At the r²SCAN+rVV10 level, orthorhombic carbon (C) [Immm, #71] shows a net spin moment of 0.00 μB per atom.